First-principles data

Q: What does r²SCAN give for substitutional Ta on the Nb site (site 1 of 2) in niobium carbide (NbC) [P6_3/mmc, no. 194] (1 in 24)?
A: The energy of substitution is 0.00 eV.